Simulation summary

According to PBEsol, ordered Sn0.125Si0.875 (P-4m2, No. 115) has a volume of 22 Å³/atom. At the PBE+D3(BJ) level, InAl2As3 (I-4m2, No. 119) shows a volume of 25 Å³/atom.